DFT results

GGA-PBEsol gives Ge<sub>2</sub>Si<sub>2</sub>TiW (space group F222) a length of lattice vector a of 4.733 Å, a cell length b of 8.373 Å, a c of 8.674 Å, a density ρ of 8.369 g cm⁻³, an average nearest-neighbor distance of 2.549 Å and a shortest interatomic distance of 2.530 Å.

rev-vdW-DF2 gives BN (space group P-6m2) a length of lattice vector a of 2.511 Å, a c of 6.477 Å, a density ρ of 2.331 g cm⁻³, an average nearest-neighbor distance of 1.449 Å and an avg. interlayer spacing of 3.239 Å. Measurements on BN (P-6m2) find a = 2.504, c = 6.674 Å (α-BN, graphite type). Measurements on BN (phase not stated) find a density of 2.18 g/cm³ (polycrystal, pyrolytic BN, zero porosity).